Calculated properties

Calculations on the V3Mo3Sb2(10-11) surface (space group R32) (top layer half a plane of V, then VMoSb) with r²SCAN yield an outer atoms move out from slab middle (V) of -0.37 Å.

Calculations on the (001) face of mawbyite (PbFe2(AsO4)2(OH)2) (top layer half a plane of PbO2, then As) with r²SCAN+U yield an outer atoms move out from slab middle (Pb) of -0.27 Å.